Calculated properties

gaseous MoO2Cl(OEt)⁻, doublet, anion of: chloro(ethoxo)dioxomolybdenum | ωB97X-D3(BJ) | distance from the Mo centre to the nearest ligand O atom: 1.711 Å | longest Mo–O distance from the central atom to a ligand: 1.946 Å | interatomic distance d(Mo-Cl): 2.377 Å | minimum Cl-Mo-O angle: 92 ° | θ$_{max}$(Cl–Mo–O): 113 ° | smallest O–Mo–O bond angle: 109 °